Computed values

O_i near the a-HfO2/a-SiO2 interface, a-SiO2, distance to interface 2 = 0.7 Å, q = 0: bonds to 1 Hf + 1 Si, q = -2: bonds to 2 Hf + 1 Si; DFT-HSE06 (remark: one site in one model; the defect moves or rebonds away from this site; its depth differs with its charge; this method missed its lab check); effective correlation energy U (charge -1): -0.52 eV
gas-phase reaction Rh(iPr-amd)(CO)2 → Rh(iPr-amd)(CO) + CO, iPr-amd: N,N'-diisopropylacetamidinato; a collision-limit estimate on CCSD(T)//PBE0-D3(BJ) (remark: not checked against measurements); log10 of an upper bound on the high-pressure rate constant in s⁻¹ (200 °C): -5.7; log10 of an upper bound on the high-pressure rate constant in s⁻¹ (300 °C): -1.5; log10 of an upper bound on the high-pressure rate constant in s⁻¹ (400 °C): 1.4
dried amorphous SiO2 substrate with exposed, strained silicon sites and 1.4 × 10¹⁴ free OH groups per cm², reacted CO (inserted into a surface Si-O bond), surface concentration Γ = 0.69 nm⁻²; r²SCAN on r²SCAN+rVV10 geometries (remark: one small patch, and a learned potential made the glass; the surface is metastable, as it has a lower form; other products may be lower); shift of the vacuum level by the adsorbate (relative to the adsorbate-free surface): 0.16 eV
Cu (space group Fm-3m), Pb substituting for Cu at the unstable stacking fault for 1/2[1-10] slip on (110); DFT-r2SCAN; Bader charge of Pb (on the site nearest the fault plane): 0.18 e; distance from Pb to its nearest atom (on the site nearest the fault plane): 2.498 Å; Bader charge of Pb (far from the fault): 0.12 e; distance from Pb to its nearest atom (far from the fault): 2.64 Å; relaxation volume (far from the fault): 14.1 Å³
gas-phase dissociative electron attachment e⁻ + Si(vinyl)F2 → Si(vinyl)F⁻ + F; CCSD(T)//ωB97X-D3(BJ) (remark: not checked against measurements); thermochemical threshold energy at 0 K: 4.33 eV
the gas-phase reaction Al(CH2CHCH2)(N(CH3)2)2 → Al(CH2CHCH2)(N(CH3)2) + N(CH3)2; r²SCAN-D4//PBE0-D3(BJ) (remark: not checked against measurements); reaction enthalpy at 298 K: 335.3 kJ/mol
oxygen vacancy (V_O) in amorphous indium gallium zinc oxide with In:Ga:Zn = 2:1:2, sample #1 (161 atoms), Fermi level at the CBM, relative to ½O2; DFT-HSE06 (remark: a learned potential made the glass; not checked against measurements; corrected for the glass's own relaxation); lowest formation energy plus long-range migration barrier (charge +2): 2.89 eV
InGaZnO4 (space group P2/m), Cr dopant on a Ga site (Cr_Ga), ordered-cation model, N↑ − N↓ equivalent to 2 μB at q = +1 and 3 μB at q = 0; r²SCAN + one-dimensional multiphonon theory with HSE06 coupling (remark: other routes probably dominate; depends on where the coupling is taken; such values missed their lab check badly, and real capture can be far faster); direct multiphonon capture cross-section at 300 K (electron capture at charge +1): 3e-19 cm²
aqueous oxidation of the Si-Si bond of SiHF-Si on an edge of a ten-atom cage cut from silicon and capped with H, as on a (100) face (a cluster model of silicon) by peracetic acid, 3 additional explicit water molecules, 1 M etchant, stepwise oxidation; PBE0-D3(BJ)/SMD//B3LYP-D4 (remark: this method missed its lab check); Gibbs energy of the reactant complex relative to the separated reactants (25 °C): 27.0 kJ/mol; Gibbs energy of the intermediate relative to the separated reactants (adduct, 25 °C): 38.6 kJ/mol; Gibbs energy of the product complex relative to the separated reactants (25 °C): -458.0 kJ/mol
Ge_Ga with added H near the a-HfO2/a-InGa3Zn2O8 interface, 3.3 Å into the a-InGa3Zn2O8 from interface 1; DFT-HSE06 (remark: one site in one model; includes a wider rearrangement of the stack; not checked against measurements); binding energy (positive if bound) relative to interstitial H 4.9 Å into the amorphous InGa3Zn2O8 (Fermi level at the VBM of amorphous InGa3Zn2O8): -0.19 eV; binding energy (positive if bound) relative to interstitial H 4.9 Å into the amorphous InGa3Zn2O8 (Fermi level at mid-gap of amorphous InGa3Zn2O8): -0.19 eV; binding energy (positive if bound) relative to interstitial H 4.9 Å into the amorphous InGa3Zn2O8 (Fermi level at the CBM of amorphous InGa3Zn2O8): -0.19 eV
GaSb (space group F-43m), Mg substituting for Ga at an intrinsic stacking fault (ISF) on (111), charge state -1; DFT-r2SCAN (remark: not checked against measurements); segregation energy (on the site nearest the fault plane, negative if bound, from the side of the polar fault on which the guest's energy is lower): -0.027 eV
gas-phase dissociative electron attachment e⁻ + In(C5Me5) → In + C5Me5⁻; ωB97M-V//ωB97X-D3(BJ) (remark: not checked against measurements); thermochemical threshold energy at 0 K: 1.57 eV